{"compound": "the aqueous cleavage of the Si-Si bond of SiH2-Si on an edge of a ten-atom cage cut from silicon and capped with H, as on a (100) face (a cluster model of silicon) by water (helped by H3PO4)", "system": "3 further explicit waters, etchant at 1 mol/L, an alternative to the lowest path found, direct path with no adduct", "method": "ωB97M-V/C-PCM//B3LYP-D4", "remark": "this method missed its lab check", "overall free-energy barrier ΔG‡ (25 °C, largest climb from the reactants or any earlier minimum) [kJ/mol]": 138.8}
{"compound": "zinc blende SiC", "system": "Mo substitutional on Si, total magnetic moment 1 μB for q = +1 and 2 μB for q = 0", "method": "r²SCAN", "remark": "such values missed their lab check", "E_rel (q = +1, from the q = 0 geometry) [eV]": 0.30, "S (q = +1, from the q = 0 geometry)": 3.5, "1D effective phonon energy ħΩ, charge +1, +1/0 CCD [meV]": 77, "E_rel (q = 0, from the q = +1 geometry) [eV]": 0.30, "S (q = 0, from the q = +1 geometry)": 3.5, "1D effective phonon energy ħΩ, charge 0, +1/0 CCD [meV]": 76}
{"compound": "tetragonal Ru2Al3", "space_group": "I4/mmm, #139", "system": "C at a vacancy of Al near Al on Ru's site", "method": "r²SCAN", "C offset from the closest perfect-lattice Al site [Å]": 0.90}
{"compound": "rutile SnO2", "space_group": "P42/mnm, #136", "system": "pair made of an Al substitutional on Sn and a Ga substitutional on Sn, charge -1, spin 1/2, about Cs symmetry, nucleus: Al with 6 O at 1.87 to 2.09 Å, part of the defect, 2.09 Å from the atom with the most spin", "method": "PBEsol on HSE06 geometries", "²⁷Al nuclear quadrupole coupling constant (NQCC) [MHz]": -2.66, "net spin within the atom's Voronoi cell [electrons]": -0.007}
{"compound": "bare C54-TiSi2(001)", "system": "Cl atom (bonded to Ti of the surface) of reacted SiH3Cl (split into SiH3 (on Si and Ti) and Cl (on Ti)), coverage 0.64 per nm²", "method": "PBEsol ΔSCF on r2SCAN+rVV10 geometries", "remark": "its lab check passed, but had no case like this; the thin slab distorts; the surface is metastable, as it has a lower form; other products may be lower", "Cl 2p3/2 binding energy (referenced to the Fermi level, calibrated to one measured line) [eV]": 198.08}
{"compound": "diamond cubic Si", "space_group": "Fd-3m", "system": "S on Si's site next to interstitial F, charge 0, spin 1/2, about Cs symmetry, nucleus: S with 3 Si at 2.31 Å and 1 F at 2.47 Å, part of the defect, 2.31 Å from the atom with the most spin", "method": "HSE06", "remark": "probably depends on the cell's size; sensitive to the k-mesh", "e²Qq/h of ³³S [MHz]": 25.5, "asymmetry parameter η": 0.02, "net spin within the atom's Voronoi cell [electrons]": 0.033, "integrated s spin density inside the atomic PAW sphere [electrons]": 0.019, "local p-channel spin population (PAW-sphere projection) [electrons]": 0.009, "d-projected spin magnetization within the atom's PAW sphere [electrons]": 0.001}
{"compound": "bare Ti(0001) slab", "system": "C atom (in C2H5O; bonded to 2 H, O and C) of reacted EtOH (split into C2H5O (on Ti) and H (on Ti)), adsorption density 0.84 nm⁻²", "method": "r2SCAN ΔSCF on r2SCAN+rVV10 geometries", "remark": "not checked against measurements; other products may be lower", "core-level C 1s binding-energy shift (relative to C bonded to 2 H, O and C in gaseous EtOH, after adding the adsorbate-free surface's work function) [eV]": -1.12, "initial-state part of the C 1s shift (relative to C bonded to 2 H, O and C in gaseous EtOH, after adding the adsorbate-free surface's work function) [eV]": 1.65, "final-state (screening) part of the C 1s shift (relative to C bonded to 2 H, O and C in gaseous EtOH, after adding the adsorbate-free surface's work function) [eV]": -2.77}
{"compound": "SiO2 on Si0.75Ge0.25(001) strained to Si", "system": "Si atom (bonded to 4 Si at 2.37 to 2.61 Å; 2.1 Å from the defect's centre; 6.6 Å into the Si0.75Ge0.25 from the interface) at a Ge vacancy (charge -2; 7.7 Å into the Si0.75Ge0.25 from the interface) in a stack", "method": "PBEsol ΔSCF on HSE06 geometries", "remark": "atoms' shifts narrowly missed their lab check; one small model of the interface; the alloy is an ordered stand-in; the frozen core made Si's shifts 12% too large in test molecules", "ΔBE(Si 2p) vs. the interior average of defect-free Si0.75Ge0.25 [eV]": -0.81, "Si 2p ΔBE (initial-state part, ref. mean BE inside Si0.75Ge0.25 without the defect) [eV]": -0.68, "final-state contribution to the Si 2p binding-energy shift relative to the mean line inside defect-free Si0.75Ge0.25 [eV]": -0.13}
{"compound": "Ga-Zn-O in the amorphous phase (Ga:Zn at. ratio 5:1)", "system": "O atom (bonded to 2 Ga and 1 Zn; 1.94 Å from the defect) at interstitial H (charge -1; as a hydroxyl; nearest metals Ga at 2.5 Å, Zn at 2.5 Å, Ga at 2.6 Å, Ga at 2.7 Å and Ga at 2.9 Å)", "method": "HSE06 on r2SCAN geometries", "remark": "such values missed their lab check; a learned potential made the glass; metals trap two of the electrons", "NQCC C_Q for ¹⁷O [MHz]": 5.18}
{"compound": "hydroxylated bixbyite Y2O3(111), OH_br density = 3.1 nm⁻² (br = bridging)", "system": "reaction O-H* + Y(EtCp)3 → O-Y(EtCp)2* + EtCpH (first ligand exchange), 1.94 nm² surface cell", "method": "HSE06-D3(BJ)//r2SCAN+rVV10", "remark": "r2SCAN+rVV10 missed its lab check on barriers", "apparent activation energy (TS relative to the separated reactants) [eV]": -1.27, "barrier for the back reaction of the adsorbed products [eV]": 0.63}
{"compound": "metathesis reaction NiHCl + AlH3 → NiH2 + AlH2Cl in the gas phase", "method": "collision-limit rate theory on r2SCAN-D4//ωB97X-D3(BJ)", "remark": "not checked against measurements; no saddle was found, and the real rate may be far lower; a ground state's spin is unsure; the pair may be trapped as a complex", "upper-bound log₁₀[k∞(100 °C)/(cm³ molec⁻¹ s⁻¹)]": -9.3, "upper-bound log₁₀[k∞(200 °C)/(cm³ molec⁻¹ s⁻¹)]": -9.3, "upper-bound log₁₀[k∞(300 °C)/(cm³ molec⁻¹ s⁻¹)]": -9.3, "upper-bound log₁₀[k∞(400 °C)/(cm³ molec⁻¹ s⁻¹)]": -9.2}
{"compound": "interstitial Zn near the interface of amorphous SiO2 on amorphous InGaZnO4 (model 2)", "system": "0.7 Å into the amorphous SiO2 from interface 1, bonded to 4 O at charge +2, bonded to 4 O at charge 0", "method": "TASK", "remark": "one site in one model; a metastable level in HSE06; includes a wider rearrangement of the stack; the same calculation in HSE06 missed its lab check", "(+1/0) charge transition level above the a-InGaZnO4 VBM [eV]": 1.32}
{"compound": "amorphous InGaZnO4 cooled from the melt at 3 K/ps", "system": "O atom (neighbours Zn at 1.88 Å (which has 4 O), In at 2.09 Å (5 O), In at 2.09 Å (6 O)), non-defective cell, melt-quench realization 8, spectrum broadened by 1 eV, photon energies calibrated using the experimental ZnO peak", "method": "LAK with a full core hole on r2SCAN geometries", "remark": "such values missed their lab check; a learned potential made the glass", "O K-edge onset energy (σ = 0.25 Mb) [eV]": 531.32, "centre of gravity of the oxygen K-edge X-ray absorption spectrum over 528–548 eV [eV]": 538.16, "1st peak energy in O K-XANES (of 3 peaks) [eV]": 532.5, "O K-edge absorption peak energy (2nd of 3 peaks) [eV]": 537.9, "O K-edge absorption peak energy (3rd of 3 peaks) [eV]": 540.1}
{"compound": "monoclinic Ga2O3", "system": "Cl substitutional on O, O site, CN = 3, incl. 2 Ga_oct, q = +1", "method": "HSE06 (partly with r2SCAN force constants) + T-matrix", "remark": "not checked against measurements; the defect's scattering is probably a little low; a charged defect's resonance can depend on the cell's size", "lowest phonon scattering resonance frequency (sharp or broad) from phase-shift analysis [THz]": 3.1}
{"compound": "H-decorated V_O near the interface between amorphous SiO2 and monolayer MoS2", "system": "1.8 Å into the a-SiO2 from interface 1", "method": "HSE06+D3(BJ)", "remark": "one site in one model; not checked against measurements", "ΔE of passivation with a H2 molecular reference at EF = E_midgap(1L MoS2), negative = exothermic [eV]": -0.42}
{"compound": "α-quartz SiO2", "space_group": "P3221", "system": "Ga on Si's site next to P on Si's site, charge +1, spin 1/2, about C1 symmetry, nucleus: O with 2 Si at 1.60 to 1.64 Å, 2.51 Å from the atom with the most spin", "method": "HSE06", "remark": "HSE06, which gave the structure, may spread the hole too far", "Fermi contact hyperfine coupling a_iso of ¹⁷O [MHz]": -15.4, "¹⁷O anisotropic hfi parameter (A∥ − a)/2 [MHz]": -14.5, "¹⁷O quadrupole coupling constant [MHz]": -4.84, "asymmetry parameter η": 0.37, "net spin within the atom's Voronoi cell [electrons]": 0.079, "integrated s spin density inside the atomic PAW sphere [electrons]": 0.003}